[HSE06-D3(BJ)//r2SCAN+rVV10 with a ωB97M-V cluster correction] β-Si3N4(0001) with 6.0 NH2 and 6.0 NH per nm², reaction Ta-N-H* + AlMe3 → Ta-N-AlMe2* + CH4 (next cycle's ligand exchange; following N-H* + TaCl5 → N-TaCl4* + HCl and then N-TaCl4* + NH3 → N-TaCl3(NH2)* + HCl and then N-TaCl3(NH2)* + NH3 → N-TaCl2(NH2)2* + HCl and then N-TaCl2(NH2)2* + NH3 → N-TaCl(NH2)3* + HCl and then N-TaCl(NH2)3* + NH3 → N-Ta(NH2)4* + HCl; the grafted Ta is bonded to one NH of the surface), 1.50 nm² cell (remark: r2SCAN+rVV10 missed its lab check on barriers): Ea, measured from an intermediate = 1.40 eV, barrier height measured from the separated reactants = -0.38 eV, reverse barrier height measured from the adsorbed product state = 2.02 eV
[DD-PBE0 on HSE06 geometries] β-Ga2O3 [C2/m], C on O's site next to S on O's site, charge +1, spin 1/2, on the O site with 3 Ga at a mean 1.91 Å and the O site with 3 Ga at a mean 1.91 Å, about C1 symmetry, nucleus: Ga with 3 O at 1.82 to 1.88 Å and 1 C at 1.94 Å, 1.94 Å from the atom with the most spin (remark: this charge is never the stable one; the isotropic part lacks core polarization): isotropic hf interaction constant a of ⁶⁹Ga = -47.8 MHz, ⁶⁹Ga anisotropic hyperfine parameter b (A∥ = a + 2b) = 7.15 MHz
[optB88-vdW//rev-vdW-DF2] reaction Ru(acac)2(CO)2(g) + AlH(CH3)2(g) → RuAl(s) + 2 CHCCCH(g) + 6 CO(g) + 17/2 H2(g), acac: acetylacetonate (remark: this method missed its lab check, putting depositions too far uphill): reaction energy (electronic) = 16.52 eV, ΔrG at 200 °C, pi = 1 bar for every gas = 4.84 eV, ΔrG at 300 °C, pi = 1 bar for every gas = 2.85 eV, ΔrG at 400 °C, pi = 1 bar for every gas = 0.85 eV
[LAK on r2SCAN geometries] amorphous Ga-Zn-O with Ga:Zn = 2:1, Ga atom (neighbours O at 1.80, 1.88 and 1.99 Å; H at 1.79 Å; nearest metal Zn at 2.70 Å; 1.7 Å from the defect) at an O vacancy holding one H (charge 0; as H on metal; the missing O was bonded to 3 Ga; nearest metals Ga at 1.7 Å, Ga at 2.0 Å, Ga at 2.0 Å, Zn at 3.5 Å and Ga at 3.5 Å) (remark: not checked against measurements; a learned potential made the glass; the isotropic part lacks core polarization; this form is never the stable one in HSE06): isotropic hyperfine parameter for ⁶⁹Ga = 486 MHz, ⁶⁹Ga principal HFCC (smallest in magnitude) = 453 MHz, intermediate-magnitude ⁶⁹Ga A-tensor principal component = 460 MHz, ⁶⁹Ga HFC tensor principal value of greatest magnitude = 544 MHz
[r2SCAN] ZrB2 [P6/mmm], dissolved Pd, rich limits set by the pure elements or spontaneous vacancies, ignoring other compounds (remark: not checked against measurements; may not be converged with the cell's size; this route is in doubt): equilibrium activation energy for diffusion by the interstitial mechanism, relative to its most stable site (Zr-rich limit) = 8.62 eV, equilibrium activation energy for diffusion by the interstitial mechanism, relative to its most stable site (B-rich limit) = 9.03 eV
[r2SCAN] amorphous In-Ga-Zn-O (In:Ga:Zn = 1:3:6), O atom (bonded to 1 Ga and 2 Zn; 2.82 Å from the defect) at an O vacancy (charge +2; the missing O was bonded to 2 Ga and 1 Zn; nearest metals Ga at 2.0 Å, Zn at 2.5 Å, Zn at 3.1 Å, Ga at 3.2 Å and Zn at 3.4 Å) (remark: such values missed their lab check; a learned potential made the glass; includes a lasting rearrangement of the glass): electric quadrupole coupling constant C_Q of the O-17 nucleus = 5.28 MHz, quadrupolar asymmetry parameter ηQ = 0.51
[r2SCAN+rVV10] BN [P63/mmc], layered hexagonal structure, in shear on (10-10) along [-12-10], other stresses relaxed: separation of the boron–nitrogen neighbours most extended by the load when sheared to 0% strain = 1.443 angstrom, separation of the boron–nitrogen neighbours most extended by the load when sheared to 1.4% strain = 1.448 angstrom
[r2SCAN] amorphous In-Ga-Zn-O (In:Ga:Zn = 3:1:1), O atom (neighbours Ga at 1.85 Å (which has 4 O), Ga at 1.87 Å (4 O), In at 2.12 Å (5 O); 2.42 Å from the defect) at an O vacancy (charge +2; the missing O was bonded to 2 In and 1 Ga; nearest metals Ga at 2.1 Å, In at 2.2 Å, In at 2.3 Å, In at 3.2 Å and Zn at 3.3 Å) (remark: not checked against measurements; a learned potential made the glass; includes a lasting rearrangement of the glass; without the cell's charged background, about 0.2 eV higher per unit of positive charge; with the core hole its sign may differ): initial-state contribution to the O 1s binding energy shift from the average over O atoms in the defect-free film = 0.39 eV, initial-state O 1s core-level binding energy shift relative to the same atom in the defect-free structure = 0.73 eV
[r2SCAN on r2SCAN+rVV10 geometries] GaN(10-10), with one F on each top Ga and one H on each top N, surface Ga atom (bonded to 3 N, and to Cl of the adsorbate; 1.6 Å below the adsorbate-free surface's top heavy atom) beside reacted HfCl4 (turned into Cl4FHf (with F from the slab, on F and Ga)), coverage 1.01 per nm² (remark: other products may be lower): Bader atomic charge q(Ga) in the electronic ground state = 1.62 e, Bader charge on Ga in the core-hole state, including the charge of the hole = 1.94 e
[HSE06] near-interface V_O at Si(001)/SiO2, interface model 3, 5.6 Å into the amorphous SiO2 from interface 1, at a site bonded to 2 Si (remark: one site in one model; one charge is only metastable; includes a wider rearrangement of the stack; not converged with the cell's size; this method missed its lab check): ε(+2/0) − E_VBM, a-SiO2 = 3.54 eV, energy from the +2/0 transition level up to the amorphous SiO2 CBM = 3.94 eV
[HSE06] cubic Y2O3 [Ia-3], Hf on Y's site, charge 0, spin 1/2, on the Y site with 6 O at a mean 2.28 Å, about C1 symmetry, nucleus: Y with 6 O at 2.24 to 2.38 Å, 3.81 Å from the atom with the most spin (remark: hardly checked against measurements for such a metal; the orbital term is left out, and may be large; the isotropic part lacks core polarization): smallest-magnitude principal component of A(⁸⁹Y) = -18.7 MHz, ⁸⁹Y principal hyperfine coupling constant (intermediate in magnitude) = -19.8 MHz, ⁸⁹Y HFC principal value (largest in magnitude) = -27.2 MHz
[rev-vdW-DF2] α-cristobalite SiO2(101) surface with 4.9 single silanol groups per nm², band of the O-H stretch of hydrogen-bonded OH bonded to Si (one mode per cell) at the reacting site after the step O-SiMe3* + MoO2Cl2 → O-MoO2Cl* + SiMe3Cl (earlier: SiMe3(NMe2) binds at O-H and loses NMe2 as HNMe2), 1.6 nm² cell (remark: the product may have lower forms): average interatomic distance in the bonds that stretch = 0.985 angstrom
[PBE0-D3(BJ)/SMD//B3LYP-D4] reaction of Si(OH)3-OH with H3PO4 in water that breaks the Si-O bond, 1 further explicit water, etchant at 1 mol/L, associative path (remark: this method missed its lab check; the change with temperature is unreliable): log10 of the Eyring rate constant per bond (s⁻¹) at 80 °C and 1 M etchant = 3.6, log10 of the Eyring rate constant per bond (s⁻¹) at 160 °C and 1 M etchant = 3.4
[r2SCAN on HSE06 geometries] HfO2 [Pca21], Mg on Hf's site, charge -1, spin 1/2, about C1 symmetry, nucleus: Mg with 6 O at 2.10 to 2.22 Å, part of the defect, 2.11 Å from the atom with the most spin (remark: this charge is never the stable one; the electron may be partly the host's own; the isotropic part lacks core polarization): ²⁵Mg isotropic hyperfine coupling constant = 2.58 MHz, b(²⁵Mg) = (A∥ − a)/2 = -0.19 MHz
[r2SCAN on rescaled RPBE geometries] Co [Fm-3m], interstitial Br, ferromagnetic, most stable site, Br taken from Br2 gas (remark: not checked against measurements; the small cell strains the interstitial, raising its energy; this functional tends to overestimate metals' moments): solution energy without ZPE correction = 7.07 eV, energy of solution E_sol corrected for zero-point vibrations using RPBE frequencies = 7.10 eV
[harmonic transition-state theory on rev-vdW-DF2] elementary step HCOOH* → COOH* + H* on Mo(321) precovered with 2.4 cyclopentadienyl groups per nm², 1.67 nm² cell (remark: this method missed its lab check on clean surfaces' barriers; the layer has a lower arrangement that the search missed; the barrier may be far too high, as the path may not begin at the reactant's lowest pose; any barrier to entering the layer is left out): common logarithm of the reaction probability per surface collision from the gas phase at 300 °C, layer blocking not included = 0.0
[r2SCAN+rVV10] TaC(100)-supported Sb_4 cluster (bare support), lowest flat-lying form: r_min(Sb-Sb) within the cluster = 2.85 angstrom, closest contact with a surface Ta atom = 3.00 angstrom, Bader charge transfer from the cluster to the support (positive when the cluster loses electrons) = -0.81 e, cluster net spin magnetic moment from Hirshfeld analysis = 0.0 μ_B, E_adh (vs. isolated cluster at its as-adsorbed geometry, positive if bound) = 5.22 eV
[TASK on r2SCAN geometries] Si (Fd-3m) doped with 1.56 at.% substitutional Be (7.7×10²⁰ cm⁻³), periodic array of neutral dopants, at the undoped r2SCAN lattice, no spin-orbit coupling (remark: the same calculation in HSE06 missed its lab check): calculated ΔEg on doping (host-like band edges) = -0.128 eV
[rev-vdW-DF2] the reaction AlH(CH3)2* → AlH(CH3)* + CH3* on Al/Rh-terminated RhAl(110) precovered with 7.9 CH3 per nm², 1.01 nm² cell (remark: this method missed its lab check on clean surfaces' barriers; the surface itself rearranges; the layer rearranges into a higher form than its reference, and a lower one may exist; it binds differently on the clean surface; the clean surface's value is doubtful): change in transition-state energy from the clean surface, with both energies relative to the gas = 2.98 eV
[HSE06] diamond cubic Si [Fd-3m], Gd on Si's site (remark: not converged with the cell's size; a charge may not be stable; unreliable, as a larger cell changes the relaxation energy greatly; not checked against measurements): Franck–Condon shift for hole capture at charge -1 = 0.21 eV
[rev-vdW-DF2] the reaction SiI2N(CH3)2* → SiIN(CH3)2* + I* on Mo/Si-terminated tetragonal MoSi2(110) (remark: not checked against measurements; an adsorbate has partly split): reaction energy with each species adsorbed separately = -0.13 eV
[r2SCAN] amorphous In-Ga-Zn-O (In:Ga:Zn = 1:4:1), O atom (bonded to 3 Ga; 2.59 Å from the defect) at an O vacancy holding one H (charge +1; as H on metal; the missing O was bonded to 2 Ga and 1 Zn; nearest metals Ga at 1.7 Å, Ga at 2.2 Å, Zn at 2.7 Å, Ga at 2.9 Å and Ga at 3.5 Å) (remark: such values missed their lab check; a learned potential made the glass): electric quadrupole coupling constant C_Q of the O-17 nucleus = 4.57 MHz, quadrupolar asymmetry parameter ηQ = 0.56
[rev-vdW-DF2] clean Cu(111), band of the antisymmetric Si-C stretch of CH3 bonded to Si (mixed with the rock of CH3 bonded to Si; 2 modes per cell) at the reacting site after the step SiMe3(NMe2) → SiMe3* + NMe2*, 0.9 nm² cell (remark: such values missed their lab check in r2SCAN+rVV10; the product may have lower forms): ω_harm (intensity-weighted mean) = 653 1/cm
[LAK on r2SCAN geometries] amorphous In-Ga-Zn-O (In:Ga:Zn = 2:1:1), H atom (neighbours In at 2.01 Å (which has 5 O), In at 2.25 Å (4 O), In at 2.28 Å (4 O); nearest O at 2.65 and 2.74 Å) at an O vacancy holding one H (charge 0; as H on metal; the missing O was bonded to 3 In and 1 Zn; nearest metals In at 2.0 Å, In at 2.1 Å, In at 2.4 Å, Zn at 2.5 Å and Zn at 3.5 Å) (remark: a learned potential made the glass; it may ionize in a larger cell; this form is never the stable one in HSE06): s-like net spin within the atom's PAW radius = 0.039 electrons
[ωB97M-V with measured sublimation enthalpies and rev-vdW-DF2's formation energy of the solid] reaction 5 TiCl4(g) + 16 Si2Cl6(g) → Ti5Si3(s) + 29 SiCl4(g) (remark: this method missed its lab check): ΔH(298 K) of reaction = -6.53 eV
[PBEsol (partly with r2SCAN force constants) + T-matrix and Boltzmann transport] ZnSe, Zn vacancy, charge -2, no free-carrier scattering, 1e20 defects/cm³ (remark: the same calculation in r2SCAN missed its lab check on dopants that give free carriers; the defect's scattering is probably a little low; a lower structure may have been missed; this charge state may not be the stable one): mean defect-induced phonon scattering rate at 0.5 THz = 0.21 ns⁻¹, mean defect-induced phonon scattering rate at 1 THz = 4.5 ns⁻¹, mean defect-induced phonon scattering rate at 1.5 THz = 28 ns⁻¹, mean defect-induced phonon scattering rate at 2 THz = 52 ns⁻¹, mean defect-induced phonon scattering rate at 3 THz = 140 ns⁻¹
[harmonic transition-state theory on optB88-vdW//rev-vdW-DF2] SiH3Cl(a) → SiH3(a) + Cl(a) on Si-terminated NbSi2(10-12) predosed to a coverage of 5.2 I atoms/nm², 1.53 nm² cell (remark: the same calculation in rev-vdW-DF2 missed its lab check on clean surfaces' barriers; the layer rearranges into a higher form than its reference, and a lower one may exist; an adsorbed state may be short-lived; the saddle has no imaginary mode on a rigid slab; the surface itself rearranges): log10 of the reverse rate coefficient in s⁻¹ per surface site at 300 °C, for unit coverages of the reacting species = 2.0
[HSE06 on r2SCAN geometries] amorphous In-Ga-O with In:Ga = 1:5, O atom (bonded to 2 In and 1 Ga at 1.80 to 2.19 Å), defect-free, quenched sample 8 (remark: such values missed their lab check; a learned potential made the glass): electric quadrupole coupling constant C_Q of the O-17 nucleus = 4.39 MHz
[RPBE] adsorbed W monomer on compressively strained Rh(111) (1.5%, biaxial) (remark: not checked against measurements): hopping barrier along the easiest diffusion direction = 0.416 eV
[a mean-field microkinetic model on RPBE//rev-vdW-DF2 (worse than guessing on published processes)] thermal atomic layer deposition of IrSi from sequential Ir(CH2CHCH2)(CO)3 and SiH3CH3 pulses on the silicon-terminated IrSi(011) surface (lattice parameters b < a < c), doses: 10 Pa for 2 s then 100 Pa for 10 s, with 5 s purges (remark: this model missed its lab check; growth from the precursor alone may be false; the model has no sink for the precursor's carbon, so any that stays limits growth; no growth of IrSi; that may be false, as this functional puts deposition too far uphill): net growth per cycle (GPC) of Ir at 100 °C = 0.00 atoms/nm², net growth per cycle (GPC) of Si at 100 °C = 0.00 atoms/nm²
[B3LYP-D4/C-PCM with no outer waters] aqueous [Ce(C2H6O7P2)(H2O)6]⁺, capped square antiprismatic, doublet, ligand bound by 1 alcohol OH and 2 phosphoryl O, protonated at coordinated alcohol O and phosphoryl O ×2; ligand, in any protonation state: 1-hydroxyethane-1,1-diphosphonate: shortest bond length from Ce to the ligand's phosphoryl O = 2.451 angstrom, longest Ce–O_phosphoryl bond length = 2.490 angstrom, bond length from Ce to the ligand's alcohol OH = 2.711 angstrom, distance from Ce to the nearest coordinated water oxygen = 2.598 angstrom, maximum Ce–O distance to coordinated water = 2.642 angstrom
[r2SCAN] amorphous Ga-Zn-O with Ga:Zn = 1:5, Zn atom (bonded to 4 O; 3.36 Å from the defect) at an O vacancy (charge 0; the missing O was bonded to 4 Zn; nearest metals Zn at 1.5 Å, Zn at 1.5 Å, Zn at 1.9 Å, Zn at 2.4 Å and Zn at 3.4 Å) (remark: not checked against measurements; a learned potential made the glass; with the core hole its sign may differ): initial-state contribution to the Zn 1s binding energy shift from the average over Zn atoms in the defect-free film = -0.44 eV, initial-state Zn 1s core-level binding energy shift relative to the same atom in the defect-free structure = -0.11 eV